Simulation summary

AcLaMn2O6 [R32], transition: Curie by r2SCAN disordered spins, mean field -> mean-field Curie temperature from disordered local moments 1201 K
Ba2CrRuO6 [R-3m], transition: Curie by r2SCAN disordered spins, mean field -> mean-field Curie temperature from disordered local moments 1416 K
MnNiS2 [P-3m1], transition: Curie by r2SCAN disordered spins, mean field -> mean-field Curie temperature from disordered local moments 888 K
Ca2ReTcO6 [P21/c], transition: Curie by r2SCAN disordered spins -> mean-field Curie temperature from disordered local moments 1098 K
FeO(OH) [P1], transition: Curie by r2SCAN disordered spins, mean field -> mean-field Curie temperature from disordered local moments 460 K
Co2Mn2OS3 [C2], transition: Curie by r2SCAN disordered spins, mean field -> mean-field Curie temperature from disordered local moments 659 K
quadruple perovskite Cu3Mn4O12Th, transition: Curie by r2SCAN disordered spins, mean field -> mean-field Curie temperature from disordered local moments 2354 K
Be2Co2Pt [I4/mmm], transition: Curie by r2SCAN disordered spins -> mean-field Curie temperature from disordered local moments 1497 K